Calculated properties

Task: estimate the MACE-MPA-0+D3(BJ) (machine-learned potential) result for monoclinic As3 O2 S4 Sb1 in Cm (remark: doubtful: the cell and its end members may not have kept one structure).
Answer: mixing energy relative to As2OS2 and Sb2OS2 in the Cmc21 structure 22.93 meV per atom